Simulation summary

At the r2SCAN level, Ti₂VSb (P4₂/mmc, tetragonal) shows a mean spins with what they induce (V) of 1.87 μB.
At the r2SCAN level, Zr₂Cr₄Al₃C₃ i-MAX phase shows a shear modulus of 130 GPa, a Young's modulus of 303 GPa, a Poisson ratio of 0.16, a density of 5.51 g/cm³, a hydrostatic bulk modulus of 150 GPa and a universal anisotropy index of 0.01.
According to r2SCAN+rVV10, Pb₂YUS₆ (R3, rhombohedral) has an electron mass (in the ab plane) of 4.9 m_e and an electron mass (along c) of 18 m_e.
At the r2SCAN level, YbFe₂Ge₂ (I4/mmm, tetragonal) shows a mean Bader charge (Yb) of 1.44 e, a mean Bader charge (Fe) of 0.19 e and a mean Bader charge (Ge) of -0.91 e.
According to r2SCAN, Na4SeS (P4/mmm) has a nearest neighbours (Na–S) of 2.85 Å and a nearest neighbours (Na–Se) of 2.91 Å.
At the r2SCAN level, Ca₂Pt₇GaSi₃ (I4̄m2, tetragonal) shows a reflectance (450 nm) of 55 %, a reflectance (550 nm) of 59 %, a reflectance (633 nm) of 60 % and a reflectance (650 nm) of 59 %.
At the r2SCAN+rVV10 shifted to the HSE06 gap level, C₃₀H₄₀S₈ (P1̄, triclinic) shows a refractive index at long wavelengths of 1.95, an electronic permittivity of 3.79, a refractive index at 589 nm of 2.39, a birefringence at long wavelengths of 0.607, a birefringence at 589 nm of 1.542 and an onset of direct absorption at 1 per μm of 2.30 eV.
According to r2SCAN, Ca2Zn3Ga5 (P-4m2) has a field gradient Vzz (Ca) of 1.24 ×10²¹ V/m², a field gradient's asymmetry (Ca) of 0.46, a quadrupole coupling size (Ca) of 1.23 MHz and a highest NQR line (Ca) of 0.257 MHz.
According to r2SCAN, HfTiCAs (P6̄m2, hexagonal) has a plasma frequency of 4.06 eV, a rms Fermi velocity of 3.72 ×10⁵ m/s, a resistivity times mean free path of 11.9 ×10⁻¹⁶ Ω m², a lowest plasma frequency of 2.82 eV, a highest plasma frequency of 4.55 eV and a resistivity times mean free path along best axis of 9.66 ×10⁻¹⁶ Ω m².
According to r2SCAN+rVV10, C₁₆H₁₀Br₂F₄N₂ (P1̄, triclinic) has a nearest neighbours (C–H) of 1.07 Å, a nearest neighbours (C–F) of 1.33 Å, a nearest neighbours (C–N) of 1.33 Å, a nearest neighbours (C–C) of 1.35 Å, a nearest neighbours (C–Br) of 1.89 Å and a nearest neighbours (H–Br) of 2.52 Å.
According to r2SCAN, Zn3(BO3)2 (C2/c) has a bulk modulus of 98 GPa.
According to r2SCAN+rVV10 shifted to the HSE06 gap, Ba₆RhAs₂Cl₃ (C2/m, monoclinic) has a refractive index at long wavelengths of 2.61, an electronic permittivity of 6.79, a refractive index at 589 nm of 3.74, a birefringence at long wavelengths of 0.112, a birefringence at 589 nm of 0.733 and an onset of direct absorption at 1 per μm of 2.05 eV.